Calculated properties

crystal & symmetry & functional & mean atomic volume [Å3/atom] \\
\hline
COTe & R3m, No. 160 & PBEsol+D3 & 24.8 \\